According to PBE, a free-standing 2D crystal of zirconium tin sulfide (ZrSn3S8) (ε_biax = +1.2% in plane) has a calculated band gap of 0.68 eV.

According to GFN1-xTB (tight binding), trigonal indium gallium aluminum phosphide (InGaAlP3) (#156) has a mean atomic volume of 23.2 Å³/atom.